Relaxed structures from a DFT study of an O vacancy near the interface of amorphous HfO2 on amorphous In2O3

They can include metastable forms and reference structures, such as a clean host or a free molecule. Learned potentials proposed many of the starting structures, and made any amorphous part.

A periodic cell (Hf40In52O157), relaxed in HSE06:
249
Lattice="11 0 0 0 11 0 0 0 26.2338" pbc="T T T"
O 10.883 9.489 0.046
Hf 7.719 8.137 0.248
Hf 5.497 5.535 0.322
O 9.52 7.168 0.301
O 5.815 9.466 0.276
O 0.018 4.533 0.388
In 9.876 0.249 0.615
O 1.081 0.835 0.579
In 1.768 5.704 0.636
O 3.824 6.499 0.591
O 7.774 0.821 0.729
O 2.735 3.67 0.997
O 2.776 9.676 1.132
In 5.765 0.345 1.392
In 0.788 2.896 1.419
In 4.314 8.328 1.477
O 3.807 1.269 1.608
O 6.455 7.202 1.679
O 8.619 9.274 1.756
O 9.932 1.962 1.904
In 10.671 8.331 1.948
In 7.978 2.846 2.016
O 5.586 4.624 2.081
O 1.428 7.224 2.134
In 2.135 0.139 2.473
O 6.147 2.033 2.614
In 4.23 3.067 2.683
O 1.009 4.727 2.899
O 8.348 4.734 2.893
O 0.196 10.177 3.089
O 5.651 10.203 3.231
O 1.369 1.935 3.291
In 6.642 5.867 3.394
In 7.433 9.132 3.414
O 4.161 7.608 3.451
In 10.176 5.325 3.645
In 2.346 6.465 3.821
O 10.014 7.43 3.806
In 10.308 1.425 3.929
O 8.277 2.01 4.093
O 3.51 4.474 4.158
In 6.358 0.947 4.546
O 2.632 10.556 4.542
O 4.381 1.948 4.636
In 1.605 3.583 4.644
O 7.156 7.492 4.57
O 10.46 3.412 4.81
In 4.165 9.043 4.982
O 7.849 10.421 4.977
In 0.744 9.58 5.054
O 6.446 4.891 5.324
O 2.187 8.048 5.355
In 8.336 3.5 5.582
O 1.309 5.559 5.555
O 10.673 0.46 5.71
O 9.207 5.446 5.682
In 8.96 7.48 5.725
In 4.797 3.656 5.79
In 3.197 0.844 6.167
O 6.712 2.309 6.236
O 4.993 10.6 6.282
O 1.824 2.521 6.423
O 10.3 8.907 6.484
O 4.6 7.817 6.723
In 8.946 10.559 6.7
In 6.066 6.267 6.927
In 10.801 4.888 6.97
In 2.639 6.705 7.023
O 4.223 5.156 7.189
O 7.511 7.777 7.309
O 4.217 2.333 7.439
In 0.332 1.567 7.538
O 9.633 3.112 7.461
O 1.861 10.911 7.678
In 5.985 1.311 7.89
O 1.591 5.003 8.126
O 7.377 10.73 8.119
O 10.161 6.433 8.214
In 5.574 9.246 8.176
O 10.101 0.129 8.408
In 2.988 3.594 8.527
O 7.229 5.244 8.583
O 1.688 7.696 8.573
In 0.425 9.325 8.603
O 4.658 0.1 9.121
In 8.429 7.095 9.06
O 1.484 2.207 9.368
In 8.687 3.482 9.372
O 6.636 2.439 9.562
In 2.638 0.42 9.698
In 0.735 6.066 9.696
O 9.608 8.869 9.664
O 10.402 4.421 10.019
In 8.609 10.825 9.992
In 6.017 4.5 10.132
O 4.032 4.221 10.156
O 1.357 10.012 10.467
O 9.317 1.845 10.658
In 5.562 0.952 10.925
O 6.683 10.146 10.877
In 5.597 8.143 11.015
In 0.341 2.925 11.095
O 7.881 7.384 11.052
O 3.512 7.459 11.208
O 7.776 4.31 11.319
O 3.583 1.238 11.414
O 0.428 7.176 11.41
O 1.649 4.779 11.519
O 5.699 6.026 11.565
In 9.675 8.306 11.774
In 3.652 5.461 11.928
In 1.963 8.613 11.872
O 9.043 10.305 12.046
O 6.741 1.265 12.541
In 8.284 2.658 12.465
O 0.931 1.616 12.724
In 7.57 5.997 12.651
O 10.235 3.713 12.886
In 0.169 5.554 12.893
In 3.022 2.323 13.113
O 4.482 3.762 13.084
O 5.82 8.687 13.099
In 7.177 10.29 13.179
In 10.496 0.022 13.303
O 9.438 6.827 13.323
O 0.191 9.066 13.274
O 3.114 9.118 13.527
O 9.28 1.587 14.017
O 3.925 6.132 14.098
O 7.217 3.493 14.22
O 1.647 3.896 14.195
O 6.654 6.044 14.505
O 3.645 1.048 14.625
Hf 0.126 2.668 14.594
O 8.738 9.303 14.65
O 0.741 6.417 14.704
Hf 4.525 8.108 14.65
Hf 5.42 4.325 14.792
In 2.254 10.453 14.824
O 6.901 0.353 15.141
O 0.513 0.561 15.118
Hf 10.429 8.053 15.1
Hf 2.425 5.526 15.484
Hf 7.95 2.199 15.628
O 9.698 3.629 15.672
O 1.197 8.839 15.698
O 6.176 8.429 15.776
O 3.613 3.899 15.913
O 3.862 9.765 16.063
Hf 4.937 0.628 16.196
O 9.204 6.521 16.222
O 5.91 2.6 16.275
O 3.34 7.2 16.287
Hf 7.147 6.848 16.407
Hf 8.084 10.059 16.459
O 9.158 0.81 16.589
O 0.922 2.464 16.587
O 5.736 5.358 16.674
O 10.021 9.297 16.875
Hf 9.391 4.751 17.286
O 1.759 5.077 17.35
Hf 0.113 0.798 17.389
Hf 2.284 8.54 17.357
O 8.048 3.237 17.48
O 6.264 10.715 17.472
O 3.677 1.175 17.632
Hf 2.591 3.151 17.631
O 7.792 8.367 17.735
O 1.515 10.424 17.863
Hf 6.253 3.997 17.992
O 0.681 7.498 18.133
O 7.648 5.627 18.238
O 4.413 3.459 18.55
O 10.623 4.463 18.773
Hf 9.931 8.614 18.815
O 8.506 10.348 18.816
O 1.516 1.688 18.937
O 10.103 1.549 19.034
Hf 6.587 9.662 19.11
O 3.182 9.048 19.178
Hf 2.934 0.155 19.365
Hf 1.221 5.836 19.356
O 5.842 7.837 19.4
O 2.146 3.904 19.619
O 3.15 6.293 19.583
O 9.044 7.204 19.905
O 4.979 10.701 19.915
Hf 0.257 2.931 20.12
O 6.146 4.46 20.082
Hf 7.145 6.394 20.23
O 10.52 9.887 20.251
Hf 8.968 0.573 20.424
Hf 4.108 3.651 20.521
Hf 4.03 7.688 20.519
O 7.229 1.775 20.606
O 0.495 7.414 20.651
O 3.687 1.686 20.776
O 7.208 10.217 21.053
O 0.3 4.901 21.172
O 1.949 10.729 21.212
O 9.619 2.45 21.331
O 8.441 5.119 21.291
Hf 5.649 0.75 21.531
O 5.478 6.657 21.532
Hf 0.854 9.083 21.746
Hf 7.453 3.474 21.832
Hf 9.909 6.52 21.846
O 1.121 2.459 21.98
O 3.218 4.694 21.976
O 7.814 7.558 22.023
O 5.391 2.833 22.136
O 2.781 8.053 22.059
O 9.343 0.09 22.369
O 10.018 8.499 22.657
O 4.281 10.926 22.741
Hf 2.501 1.055 22.812
Hf 8.053 9.536 22.89
Hf 1.334 4.435 23.001
O 6.466 4.769 23.198
O 0.664 6.441 23.196
Hf 10.259 1.756 23.264
Hf 6.486 6.788 23.404
O 6.803 0.284 23.519
O 8.227 2.729 23.491
Hf 4.443 4.382 23.623
O 6.163 8.816 23.64
O 0.847 0.571 23.803
O 3.03 2.797 23.823
O 1.147 9.006 23.85
O 9.244 6.245 23.93
O 10.775 3.623 23.981
O 4.577 6.415 24.033
Hf 2.614 7.29 24.027
O 2.516 5.208 24.476
Hf 5.036 10.286 24.549
Hf 10.469 7.849 24.712
O 8.576 8.984 24.816
O 3.161 0.424 24.885
O 3.514 8.913 24.914
O 9.403 1.086 25.001
Hf 7.477 1.722 25.092
In 9.442 4.683 25.308
O 4.984 3.895 25.524
O 6.88 6.555 25.455
O 5.519 1.116 25.59
O 1.266 7.319 25.616
Hf 1.794 10.091 25.566
In 3.576 2.233 25.887
O 7.923 3.513 26.16

A periodic cell (Hf40In52O157, charge +1, net moment 1 μB), relaxed in HSE06:
249
Lattice="11 0 0 0 11 0 0 0 26.2338" pbc="T T T"
O 10.881 9.476 0.05
O 0.058 4.478 0.166
Hf 5.295 5.48 0.186
O 9.511 7.183 0.337
Hf 7.755 8.167 0.316
O 5.779 9.463 0.315
O 1.118 0.831 0.53
In 9.777 0.197 0.561
O 7.714 0.863 0.685
O 3.699 6.516 0.668
In 1.6 5.735 0.861
O 2.769 3.652 0.993
O 2.685 9.646 1.154
In 0.759 2.878 1.314
In 5.787 0.354 1.412
In 4.277 8.365 1.419
O 3.826 1.229 1.614
O 8.683 9.485 1.696
O 9.94 1.92 1.787
In 8.007 2.834 1.958
O 5.55 4.783 2.028
O 6.697 7.479 1.991
In 10.625 8.493 2.048
O 1.232 7.237 2.366
In 2.16 0.163 2.474
O 6.117 2.149 2.521
In 4.222 3.141 2.598
O 0.805 4.643 2.668
O 8.364 4.633 3.05
O 0.274 10.24 3.245
O 1.385 1.96 3.252
O 5.861 10.29 3.327
In 6.716 5.843 3.407
O 4.114 7.808 3.427
In 7.502 8.934 3.405
In 10.184 5.513 3.705
O 9.524 7.553 3.655
In 10.337 1.357 3.801
O 8.276 1.801 3.922
In 2.393 6.673 3.972
O 3.366 4.651 4.06
In 6.373 1.03 4.489
In 1.464 3.675 4.505
O 4.495 2.166 4.599
O 2.792 10.655 4.551
O 10.359 3.393 4.672
O 6.839 7.367 4.833
In 4.354 9.181 4.972
O 0.909 5.674 5.198
O 8.214 9.81 5.163
O 6.524 4.648 5.345
In 0.945 9.823 5.288
In 8.411 3.518 5.418
O 2.355 8.132 5.55
O 10.716 0.639 5.708
In 4.583 3.98 5.663
O 9.13 5.688 5.76
In 8.937 7.835 5.771
In 3.369 1.044 6.101
O 5.245 10.841 6.128
O 7.464 1.77 6.306
O 1.977 2.755 6.355
O 10.551 8.963 6.58
In 8.894 0.017 6.663
In 6.272 6.416 6.749
O 4.769 8.155 6.898
In 10.789 5.195 6.965
O 4.336 5.515 7.054
O 4.427 2.635 7.317
In 2.911 7.064 7.292
In 0.433 1.74 7.44
O 9.84 3.294 7.418
O 1.99 0.069 7.454
O 7.506 8.03 7.491
In 6.134 1.588 7.879
O 1.708 5.241 7.989
In 5.89 9.535 7.962
O 10.245 0.217 8.348
In 2.983 3.686 8.433
O 10.27 6.666 8.366
O 7.492 10.915 8.362
O 7.223 5.478 8.577
In 0.3 9.202 8.57
O 1.847 7.839 8.841
O 4.676 0.321 8.856
In 8.431 7.168 9.155
O 1.574 2.281 9.32
In 8.827 3.556 9.289
O 6.919 2.687 9.396
In 2.583 0.398 9.511
In 0.858 6.084 9.75
O 9.576 8.932 9.771
O 10.509 4.471 9.967
In 8.914 10.962 9.979
O 4.082 4.251 10.066
In 6.092 4.516 10.07
O 5.888 9.292 10.077
O 1.29 10.049 10.409
O 9.47 1.877 10.68
In 5.437 0.221 10.801
In 0.382 2.977 11.102
O 7.857 7.323 11.193
O 7.876 4.267 11.284
O 3.517 7.299 11.298
O 3.563 0.799 11.368
In 5.565 7.804 11.398
O 1.661 4.758 11.508
O 0.461 7.176 11.473
O 5.738 5.776 11.758
In 9.682 8.27 11.847
In 1.996 8.627 11.774
In 3.644 5.283 11.955
O 8.959 10.261 12.036
O 6.831 0.852 12.089
In 8.198 2.522 12.348
O 0.997 1.652 12.713
In 7.753 5.781 12.728
O 10.219 3.721 12.863
In 3.114 2.023 12.964
In 0.24 5.537 12.98
O 4.343 3.617 13.107
In 10.518 0.052 13.228
O 5.759 8.845 13.177
O 0.151 9.103 13.307
O 9.5 6.802 13.397
In 7.273 10.228 13.41
O 3.046 9.053 13.516
O 9.23 1.551 13.934
O 7.074 3.283 14.049
O 4.019 6.056 14.192
O 1.492 4.046 14.273
O 3.656 0.946 14.608
Hf 0.099 2.692 14.577
O 6.829 5.855 14.563
O 0.794 6.513 14.745
O 8.693 9.252 14.737
Hf 5.362 4.281 14.785
Hf 4.425 8.111 14.764
In 2.206 10.4 14.831
O 0.5 0.57 15.078
Hf 10.442 8.047 15.149
O 6.888 0.367 15.15
Hf 2.413 5.505 15.532
Hf 7.932 2.217 15.599
O 9.613 3.629 15.62
O 6.123 8.325 15.769
O 1.176 8.854 15.771
O 3.568 3.843 15.912
O 3.838 9.743 16.079
Hf 4.902 0.616 16.224
O 5.893 2.601 16.253
O 9.246 6.525 16.282
O 3.297 7.21 16.328
Hf 7.154 6.798 16.413
Hf 8.087 10.083 16.541
O 9.137 0.836 16.561
O 0.857 2.458 16.588
O 5.69 5.337 16.663
O 10.03 9.368 16.935
Hf 9.373 4.727 17.295
Hf 0.09 0.757 17.383
O 1.741 5.063 17.378
Hf 2.236 8.511 17.448
O 8.013 3.225 17.464
O 6.226 10.665 17.458
O 3.639 1.157 17.627
Hf 2.547 3.116 17.636
O 7.773 8.345 17.739
O 1.518 10.402 17.894
Hf 6.222 3.992 17.99
O 7.625 5.604 18.236
O 0.634 7.478 18.186
O 4.385 3.43 18.535
O 10.596 4.427 18.779
Hf 9.885 8.583 18.839
O 8.442 10.342 18.804
O 1.487 1.655 18.927
O 10.082 1.492 19.021
Hf 6.532 9.621 19.127
O 3.162 9.008 19.247
Hf 2.904 0.118 19.395
Hf 1.192 5.798 19.4
O 5.805 7.797 19.453
O 2.117 3.864 19.618
O 3.117 6.272 19.612
O 9.007 7.17 19.925
O 4.957 10.702 19.89
Hf 0.228 2.886 20.116
O 6.108 4.446 20.084
Hf 7.104 6.37 20.281
O 10.466 9.839 20.27
Hf 8.925 0.541 20.415
Hf 4.078 3.597 20.506
O 7.189 1.735 20.584
Hf 4.004 7.626 20.606
O 0.475 7.371 20.718
O 3.638 1.641 20.796
O 7.167 10.166 21.05
O 0.286 4.871 21.173
O 1.913 10.671 21.213
O 9.577 2.409 21.303
O 8.417 5.083 21.3
Hf 5.625 0.707 21.54
O 5.46 6.628 21.635
Hf 7.427 3.432 21.809
Hf 0.821 9.041 21.795
O 3.197 4.653 21.937
Hf 9.858 6.496 21.878
O 1.087 2.405 21.961
O 7.79 7.527 22.033
O 5.365 2.795 22.125
O 2.744 7.962 22.144
O 9.294 0.05 22.351
O 9.988 8.472 22.694
O 4.248 10.841 22.715
Hf 2.476 1.01 22.802
Hf 8.023 9.499 22.904
Hf 1.293 4.392 22.997
Hf 10.221 1.695 23.238
O 6.463 4.719 23.213
O 0.499 6.353 23.303
O 6.755 0.243 23.484
O 8.19 2.683 23.456
Hf 6.586 6.712 23.518
Hf 4.414 4.34 23.574
O 6.165 8.746 23.689
O 0.808 0.5 23.769
O 2.981 2.76 23.804
O 10.697 3.577 23.889
O 9.014 6.248 23.948
O 1.132 8.926 23.899
Hf 2.606 7.245 24.133
O 4.656 6.315 24.234
O 2.539 5.184 24.378
Hf 5.018 10.242 24.538
O 3.139 0.377 24.837
Hf 10.442 7.807 24.763
O 8.566 8.982 24.838
O 9.339 1.045 24.96
O 3.515 8.864 24.985
Hf 7.41 1.718 25.064
In 9.398 4.625 25.226
O 4.954 3.782 25.47
O 5.478 1.058 25.557
O 6.806 6.569 25.65
Hf 1.761 10.086 25.581
O 1.242 7.253 25.687
In 3.529 2.162 25.878
O 7.898 3.496 26.119

A periodic cell (Hf80In104O315, charge +2), relaxed in HSE06:
499
Lattice="11 11 0 -11 11 0 0 0 26.2338" pbc="T T T"
O -0.133 9.516 0.023
O -0.128 20.515 0.054
Hf -3.289 8.149 0.245
Hf -5.561 5.582 0.277
Hf 5.509 5.56 0.304
O -1.49 7.2 0.323
Hf 7.692 8.167 0.255
O -5.198 9.509 0.275
O 5.778 9.49 0.286
O -1.508 18.217 0.331
O -0.037 4.56 0.376
O -0.052 15.55 0.397
O 3.748 17.533 0.548
In 1.746 5.7 0.626
O 3.816 6.5 0.554
In -1.181 11.251 0.627
In 9.828 11.258 0.634
O -9.946 11.864 0.568
O 1.042 11.874 0.564
O -3.27 11.869 0.725
O 7.727 11.857 0.743
In 1.695 16.717 0.72
O 2.7 3.694 0.98
O 2.68 14.701 0.999
O -8.248 9.719 1.141
O 2.727 9.737 1.113
In 0.746 2.917 1.387
In -6.717 8.352 1.415
In 4.226 8.351 1.39
In -5.271 11.387 1.383
In 5.717 11.386 1.402
In 0.733 13.909 1.395
O -4.604 7.228 1.611
O 6.466 7.197 1.644
O -7.218 12.31 1.592
O 3.767 12.317 1.602
O -2.369 9.366 1.696
O 8.611 9.362 1.739
O -1.098 1.99 1.89
In -0.29 8.371 1.913
O -1.11 12.979 1.9
In 7.93 13.846 2.002
In -3.056 13.893 2.014
In -0.347 19.393 1.956
O 1.478 7.269 2.093
O -5.42 15.657 2.07
O 5.501 15.701 2.061
O 1.405 18.298 2.162
In -8.885 11.191 2.466
In 2.096 11.204 2.453
O -4.888 13.073 2.603
O 6.088 13.09 2.62
In -6.799 14.123 2.655
In 4.18 14.133 2.674
O 0.956 4.769 2.843
O 0.964 15.8 2.879
O -2.804 4.675 3.104
O 0.203 10.202 3.077
O -2.718 15.723 3.092
O 0.186 21.23 3.112
O -5.371 10.25 3.241
O 5.664 10.27 3.248
O 1.344 1.983 3.272
O 1.325 13.003 3.293
In -4.547 6.001 3.402
O -6.806 7.605 3.4
O 4.191 7.643 3.386
In 7.467 9.237 3.42
In -3.52 9.275 3.371
In -4.436 16.966 3.388
In -0.877 5.377 3.568
O -0.974 7.465 3.73
In -0.838 16.428 3.68
In 2.356 6.506 3.78
In 2.345 17.517 3.82
O -1.071 18.515 3.79
In -0.709 1.467 3.924
In -0.726 12.498 3.937
O 3.462 4.563 4.106
O -2.753 13.038 4.063
O 8.246 12.954 4.053
O 3.449 15.582 4.158
O -3.806 7.607 4.436
O -8.336 10.609 4.52
O 2.65 10.631 4.512
In -4.668 12.022 4.54
In 1.556 3.648 4.595
O 7.099 7.596 4.558
In 6.319 12 4.577
O -6.658 13.059 4.606
O 4.336 13.09 4.627
In 1.552 14.664 4.645
O -0.6 3.466 4.758
O -0.597 14.502 4.807
In -6.795 9.122 4.857
In 4.184 9.117 4.87
In 0.786 9.653 5.039
O -3.125 10.512 4.965
O 7.844 10.423 5.071
In 0.771 20.648 5.074
In -2.815 3.686 5.288
O 2.239 8.098 5.301
O -4.643 16.039 5.322
O 2.2 19.101 5.318
O -4.658 5.109 5.37
In -2.741 14.656 5.414
O 1.263 5.632 5.503
O 1.198 16.641 5.547
O -1.815 5.518 5.617
In -2.048 7.546 5.637
O -0.277 0.525 5.71
O -0.304 11.523 5.696
O -1.852 16.569 5.742
In -2.102 18.61 5.71
In -6.263 14.768 5.76
In 4.763 14.805 5.786
O 5.064 10.725 6.083
In -7.79 11.943 6.121
In 3.23 11.959 6.117
O -5.901 10.789 6.164
O -4.317 13.474 6.168
O 6.693 13.465 6.168
O 1.856 2.617 6.374
O -0.644 8.941 6.439
O 1.833 13.603 6.414
O -0.687 19.954 6.5
O -6.385 8.016 6.621
O 4.63 8.024 6.747
In -2.012 10.584 6.672
In 9.021 10.677 6.716
In -0.245 4.941 6.881
In 5.986 6.415 6.905
In 2.567 6.762 6.961
In -0.288 15.965 7.02
In 2.571 17.782 6.995
O 4.122 5.292 7.116
In -5.01 6.436 7.136
O -3.424 7.995 7.146
O 4.139 16.301 7.205
O 7.455 8.022 7.283
O -6.772 13.44 7.435
O 4.249 13.451 7.431
In 0.392 1.662 7.536
O -1.177 3.163 7.532
In 0.353 12.628 7.517
O -1.357 14.123 7.458
O -9.071 10.977 7.611
O 1.907 10.969 7.586
In -5.274 9.424 7.848
In 5.798 9.533 7.757
In -4.988 12.425 7.803
In 6.094 12.631 7.997
O 1.526 5.067 8.111
O -3.582 10.831 8.089
O 1.541 16.051 8.117
O -1.013 6.415 8.2
O 7.485 10.988 8.167
O -0.863 11.151 8.392
O 10.224 11.158 8.418
O -0.969 17.434 8.363
In 2.967 3.695 8.506
O 1.631 7.75 8.5
In 2.99 14.691 8.524
O -3.747 5.363 8.584
In 0.411 9.393 8.555
O -4.067 16.635 8.628
O 1.632 18.713 8.571
In 0.384 20.324 8.619
O 4.765 11.164 8.921
In -2.759 7.263 9.042
O -6.281 11.063 8.979
O -5.084 7.768 9.078
In -2.71 18.281 9.09
In -2.17 3.714 9.327
O 1.554 2.245 9.353
O 1.585 13.208 9.378
O 6.973 13.735 9.419
In -2.176 14.285 9.405
O -4.285 13.453 9.489
In 0.58 6.201 9.57
In -8.329 11.411 9.604
In 2.71 11.414 9.553
O -1.38 8.873 9.683
O 6.093 8.987 9.736
In 0.682 17.052 9.722
O -1.462 19.948 9.691
In -2.37 10.768 10.031
In 8.786 11.052 10.024
O -0.493 15.286 9.983
O 4.078 4.226 10.127
In -4.927 15.456 10.101
In 6.093 15.523 10.15
O -0.541 4.573 10.233
O 4.094 15.173 10.17
O -9.601 10.01 10.442
O 1.468 9.963 10.359
O -1.461 1.935 10.642
O -1.633 12.702 10.687
O -4.359 10.022 10.825
In -5.42 11.848 10.807
In 5.494 10.807 10.9
In 0.425 2.934 11.093
O -3.066 7.349 11.149
In -5.354 8.005 11.123
In 0.495 13.934 11.161
O -3.126 15.187 11.216
O -3.093 18.276 11.184
O 3.562 7.317 11.298
In 5.637 7.742 11.275
O -7.377 12.16 11.334
O 3.563 18.416 11.25
O -3.145 4.311 11.364
O 0.508 7.135 11.406
O 3.722 11.747 11.366
O 0.465 18.176 11.426
O 1.678 15.811 11.534
O 1.737 4.575 11.701
O -5.265 5.918 11.701
O 7.134 11.792 11.668
In -1.281 8.26 11.801
In 2.007 8.599 11.81
O -5.229 16.763 11.767
In -1.289 19.243 11.792
In 2.007 19.597 11.846
In 3.677 16.398 11.94
In 3.657 5.306 11.977
O 9.115 10.224 12.007
O -2.017 10.231 12.111
In 8.285 13.555 12.333
O -4.265 12.199 12.423
In -2.666 13.525 12.433
O 5.798 9.407 12.506
O 0.988 1.571 12.714
In -3.338 5.919 12.702
In -3.192 16.733 12.672
O 1.208 12.793 12.79
O -0.747 3.641 12.936
In 0.191 5.485 12.855
In 3.282 13.008 12.907
O -0.775 14.698 12.863
In 0.276 16.534 13.013
In -3.922 10.256 13.134
In -7.967 13.221 13.061
O -6.527 14.65 13.123
O 4.4 14.67 13.099
O -5.185 8.629 13.152
In 10.598 11.01 13.233
O 0.211 8.986 13.297
In 7.422 10.338 13.34
O 0.235 20.061 13.304
O -1.484 6.779 13.375
O -1.464 17.774 13.365
O -7.883 9.072 13.541
O 3.103 9.084 13.501
In -0.839 10.712 13.755
O 9.209 12.456 13.928
O -1.674 12.562 14.028
O 7.073 14.182 14.055
O 3.907 6.055 14.175
O -3.787 14.29 14.152
O 4.028 17.066 14.173
O 1.661 3.792 14.299
O 1.444 15.151 14.329
Hf 0.184 13.652 14.547
O -4.162 16.765 14.467
Hf 0.115 2.628 14.595
O -4.17 5.805 14.585
O 3.73 11.914 14.596
O -7.305 11.98 14.588
O 0.777 6.315 14.713
Hf -6.494 8.083 14.701
O -2.201 9.268 14.666
O 8.762 9.292 14.706
Hf 4.199 8.024 14.848
In -8.738 10.439 14.799
In 2.233 10.42 14.813
Hf -5.537 15.204 14.786
Hf 5.392 15.239 14.788
O 0.849 17.584 14.762
O 0.534 0.57 15.116
Hf -0.521 7.888 15.142
O -4.082 11.282 15.116
O 6.922 11.327 15.12
O 0.528 11.519 15.135
O 6.074 8.184 15.189
Hf -0.526 19.049 15.159
Hf 2.421 5.373 15.522
Hf 2.451 16.525 15.534
O -1.374 3.566 15.636
Hf -3.014 13.161 15.648
Hf 7.949 13.17 15.599
O 1.229 8.773 15.705
O -1.314 14.563 15.682
O -4.784 8.333 15.757
O 1.179 19.961 15.799
O 3.589 14.833 15.9
O 3.635 3.798 15.973
O -7.131 9.748 16.083
O 3.807 9.705 16.166
Hf -6.064 11.618 16.202
Hf 4.929 11.611 16.237
O -1.817 17.493 16.195
O -1.769 6.447 16.261
O -5.071 13.562 16.268
O 5.9 13.572 16.256
Hf -3.881 17.815 16.253
O 3.36 18.217 16.319
Hf -3.844 6.753 16.435
O 3.27 7.118 16.41
Hf -2.936 9.985 16.487
Hf 8.159 10.067 16.54
O 0.885 2.478 16.639
O -1.83 11.726 16.572
O 9.216 11.807 16.592
O 0.948 13.433 16.559
O -5.282 16.342 16.62
O -5.301 5.306 16.695
O -0.995 9.195 16.876
O -1.062 20.085 16.984
Hf -1.61 4.67 17.301
Hf -1.632 15.743 17.267
Hf 0.133 0.821 17.441
O 1.745 5.018 17.387
Hf 0.115 11.806 17.408
O 1.807 16.055 17.389
Hf 2.349 19.581 17.379
O -2.975 3.18 17.474
O 7.317 8.428 17.471
Hf 2.216 8.518 17.454
O -4.751 10.666 17.456
O 6.337 10.845 17.482
O -2.974 14.225 17.492
O -7.376 12.114 17.622
O 3.629 12.14 17.616
Hf 2.588 14.118 17.634
Hf 2.594 3.106 17.681
O -3.228 8.311 17.766
O 1.457 10.392 17.912
Hf -4.756 15.014 17.988
Hf 6.244 14.955 18.009
O -9.613 10.35 18.064
O 0.802 18.46 18.127
O -3.345 5.567 18.246
O 0.636 7.447 18.154
O -3.377 16.644 18.203
O -6.568 14.398 18.578
O 4.413 14.392 18.557
O -0.375 15.467 18.743
O -0.39 4.422 18.8
Hf -1.107 8.583 18.828
O 8.546 10.202 18.829
O -2.518 10.329 18.804
O 1.49 12.679 18.937
O -0.918 1.532 19.049
O 1.516 1.674 18.976
O -0.923 12.556 19.026
Hf -0.794 19.623 18.987
Hf -4.44 9.655 19.133
Hf 6.563 9.664 19.085
O -7.76 9.046 19.207
O 3.152 9.043 19.236
Hf 1.26 16.807 19.34
Hf 1.207 5.799 19.387
O -5.164 7.832 19.449
Hf -8.066 11.144 19.43
Hf 2.909 11.146 19.4
O 5.819 7.869 19.481
O 3.131 6.293 19.575
O 2.143 14.878 19.627
O 3.178 17.257 19.631
O 2.151 3.885 19.655
O -1.989 18.304 19.828
O -1.96 7.158 19.916
O -6.008 10.749 19.919
O 4.968 10.733 19.873
Hf 0.233 13.942 20.116
O -4.846 15.475 20.069
O 6.125 15.457 20.083
Hf 0.244 2.911 20.156
Hf -3.864 6.376 20.243
Hf -3.855 17.415 20.201
O -0.516 9.871 20.258
Hf 8.948 11.542 20.441
Hf -2.044 11.567 20.422
O -0.452 20.984 20.404
Hf 4.101 14.646 20.524
Hf -6.884 14.653 20.541
Hf -6.968 7.663 20.573
Hf 4.015 7.657 20.56
O -3.769 12.787 20.616
O 7.218 12.775 20.603
O 0.445 18.515 20.591
O 0.49 7.398 20.669
O -7.332 12.691 20.821
O 3.656 12.677 20.792
O 7.19 10.223 21.037
O -3.793 10.226 21.054
O 0.299 15.941 21.141
O 0.29 4.884 21.188
O 1.914 10.732 21.218
O -1.393 2.426 21.346
O -2.576 5.105 21.311
O -9.012 10.707 21.261
O -1.397 13.465 21.329
O -2.548 16.154 21.265
O 5.473 6.611 21.538
Hf 5.632 11.748 21.52
O -5.528 6.629 21.567
Hf -5.34 11.769 21.555
Hf 0.833 9.076 21.751
Hf -3.533 14.499 21.823
Hf 7.44 14.461 21.845
Hf 0.881 20.1 21.845
Hf -1.104 6.51 21.858
Hf -1.103 17.558 21.855
O 1.11 2.449 22.003
O 3.212 4.708 21.982
O -3.198 7.562 22.014
O 1.101 13.47 21.972
O 3.214 15.696 21.969
O -3.183 18.569 22.01
O 2.766 8.046 22.085
O 5.378 13.825 22.13
O -5.599 13.854 22.137
O 2.772 19.037 22.107
O -1.663 11.1 22.368
O 9.272 11.117 22.405
O -0.997 8.496 22.66
O -6.716 10.929 22.748
O 4.258 10.915 22.724
O -0.992 19.522 22.688
Hf -8.489 12.069 22.829
Hf 2.493 12.07 22.806
Hf -2.953 9.538 22.891
Hf 8.023 9.548 22.9
Hf 1.332 4.434 23.02
Hf 1.326 15.457 22.978
O 0.661 17.473 23.149
O -4.543 4.757 23.209
O 0.636 6.431 23.215
O -4.519 15.777 23.209
Hf -0.753 1.746 23.281
Hf -0.752 12.764 23.268
Hf -4.489 6.777 23.421
Hf 6.482 6.798 23.391
O -4.198 11.297 23.515
O 6.768 11.299 23.516
O -2.77 13.764 23.498
O 8.226 13.752 23.514
O -4.844 8.816 23.643
O 6.138 8.827 23.627
Hf -6.553 15.406 23.624
Hf 4.431 15.388 23.621
O -10.165 11.541 23.792
O 0.837 11.582 23.813
O -7.979 13.823 23.823
O 3.015 13.807 23.813
O -1.798 6.25 23.927
O 1.128 9.008 23.851
O -1.755 17.26 23.925
O 1.145 19.995 23.913
O -0.228 3.612 23.989
O 4.576 6.429 24.037
O -0.225 14.638 23.967
O -6.399 6.407 24.103
Hf 2.602 7.301 24.052
Hf 2.609 18.281 24.096
O 2.509 16.211 24.442
O 2.511 5.22 24.486
Hf 5.013 10.306 24.545
Hf -5.969 10.289 24.552
Hf -0.546 7.85 24.716
Hf -0.56 18.867 24.743
O -2.439 8.985 24.809
O 8.55 9.008 24.821
O 3.489 8.929 24.939
O -7.85 11.45 24.876
O 3.153 11.45 24.867
O -7.497 8.927 24.958
O -1.62 12.106 25.006
O 9.376 12.091 25.018
Hf -3.548 12.749 25.088
Hf 7.447 12.733 25.096
In -1.597 4.663 25.271
In -1.584 15.669 25.27
O -4.117 17.587 25.433
O -4.099 6.548 25.454
Hf 1.755 10.144 25.537
O -6.02 14.909 25.522
O 4.956 14.897 25.527
O 1.238 7.316 25.621
Hf -9.226 10.145 25.579
O -5.503 12.138 25.567
O 5.492 12.129 25.589
O 1.207 18.258 25.628
In -7.432 13.264 25.877
In 3.543 13.263 25.883
O -3.109 3.527 26.17
O -3.114 14.555 26.17
